{"formula": "gas-phase reaction Si(NHtBu)4 → Si(NH2)(NHtBu)3 + Me2C=CH2", "xc": "PBE0-D3(BJ)", "remark": "not checked against measurements", "reaction enthalpy at 298 K [kJ/mol]": 69.2, "reaction entropy at a temperature of 298 K and a pressure of 1 bar [J/(mol K)]": 206}
{"formula": "hydrogen interstitial (H_i) in amorphous In-Ga oxide with In:Ga = 1:1", "case": "180-atom sample no. 6", "xc": "r2SCAN + transition-state theory", "remark": "a learned potential made the glass; not checked against measurements", "kinetic isotope effect for diffusion, DH/DD, at 100 °C": 2.2, "kinetic isotope effect for diffusion, DH/DD, at 200 °C": 1.8, "kinetic isotope effect for diffusion, DH/DD, at 300 °C": 1.7, "kinetic isotope effect for diffusion, DH/DD, at 400 °C": 1.6}
{"formula": "corundum (Al2O3)", "case": "complex of H in an interstitial position and H in an interstitial position, charge +2, C1 symmetry, local vibrational mode: the highest of 6, mainly a stretch of O-H", "xc": "HSE06 at r2SCAN's lattice", "remark": "rough, as the stretch pulls hard on its neighbours", "ω_harm [cm^-1]": 3342}
{"formula": "otherwise H-covered Ge(110)", "case": "reaction GeH3* → GeH* + H2(g) (elimination from an adsorbed fragment; the group's H leaves with one of its own H atoms) at two bonded surface atoms (Ge-GeH3 and Ge-H), 1.36 nm² cell", "xc": "RPBE//r2SCAN+rVV10", "remark": "not checked against measurements; the surface rearranged as it relaxed", "reaction energy including product desorption [eV]": 1.12, "reaction energy with products still adsorbed [eV]": 1.19, "ΔE_des of the gaseous product [eV]": -0.07}
{"formula": "densified vitreous SiO2", "case": "one N2 molecule, at one cell's bottleneck, in a ring of 8 Si and 8 O atoms, centred 1.66 Å from the nearest atom of the undisturbed glass, closest contact N to O 2.49 Å, at the transition state", "xc": "r2SCAN+rVV10", "remark": "the glass is a bond-switching model", "highest harmonic eigenfrequency of the guest with the glass immobilised [cm^-1]": 2480, "2nd highest harmonic eigenfrequency of the guest with the glass immobilised [cm^-1]": 350, "3rd highest harmonic frequency from the guest-only partial Hessian [cm^-1]": 310, "4th highest harmonic normal-mode frequency of the gas species with the glass network fixed [cm^-1]": 200, "5th highest harmonic normal-mode frequency of the gas species with the glass network fixed [cm^-1]": 180}
{"formula": "wurtzite AlN", "sg": "P63mc", "case": "vacancy of Al, charge -2, spin 1/2, about Cs symmetry, nucleus: Al with 4 N at 1.88 to 1.90 Å, 4.62 Å from the atom with the most spin, mean of 2 alike", "xc": "r2SCAN on HSE06 geometries", "remark": "the sign means little, as η is near 1", "e²qQ/h of ²⁷Al [MHz]": 1.96}
{"formula": "unpassivated Si(100) reconstructed into asymmetric dimers with p(2×2) periodicity", "case": "gain peak (mostly the rock of CH3 bonded to N; the lower in wavenumber of 2 such) in the infrared difference spectrum (after less before, reacting groups only, field normal to the surface, 20 cm-1 line width) of the step SiMe3(NMe2) → SiMe3* + NMe2*, 1.2 nm² cell", "xc": "r2SCAN+rVV10", "remark": "the product may have lower forms", "harmonic vibrational wavenumber ν̃ [cm^-1]": 1150}
{"formula": "wurtzite ZnO", "case": "complex of a Cu dopant on a Zn site and a F dopant on an O site, in its lowest form at each charge", "xc": "DD-r2SCAN", "remark": "not checked against measurements", "relaxation volume for q = +1, EF at the VBM [Å^3]": 5.3, "trace of the relaxation volume tensor for q = +1, EF at the CBM [Å^3]": 7.7, "slope of defect formation energy vs. (001) biaxial tensile strain, charge state +1, Fermi level at VBM [meV/%]": -105, "strain sensitivity of the defect formation energy under [100] uniaxial tensile stress, signed minimum over orientations (q = +1, Fermi level at VBM) [meV/%]": -41, "upper limit over orientations of the formation energy vs. tensile strain slope, uniaxial stress along [100], charge +1, Fermi energy at the valence band edge [meV/%]": -23}